Simulation summary

Formula & System & Method & d$_{min}$(Ar–B), q = +1 [Å] & d$_{min}$(Ar–B), q = 0 [Å] \\
\hline
cubic BP & point defect Ar$_{i}$ & DD-RSH-CAM & 1.81 & 1.90 \\